Calculated properties

| crystal | symmetry | theory | largest principal Born effective charge of Ti [e] |
|---|---|---|---|
| Ca2MnTiO5 | Ima2 | derived from Berry phases for the Born charges (r2SCAN+U) | 6.41 |